Compound & Space group & System & Functional & Mean atomic volume [Å3/atom] \\
\hline
Sr5CaO6 & C2/m & -3% biaxial strain in the (010) plane & MACE-MPA-0 (machine-learned potential) & 16.3 \\